{"formula": "amorphous indium-zinc oxide (1:5 In:Zn)", "case": "In atom (bonded to 5 O; to 4 O without the defect; 2.91 Å from the defect) at interstitial H (charge -1; as a hydroxyl; nearest metals Zn at 2.4 Å, Zn at 2.4 Å, In at 2.6 Å, Zn at 2.7 Å and In at 2.9 Å)", "xc": "r2SCAN meta-GGA", "remark": "such values missed their lab check, which had only other elements; a learned potential made the glass; it may ionize in a larger cell; metals trap two of the electrons, and in HSE06 such forms are almost never as stable as charge +1; the sign means little, as η is near 1", "C_Q (e²qQ/h) of ¹¹⁵In [MHz]": 245, "quadrupolar asymmetry parameter η_Q": 0.93}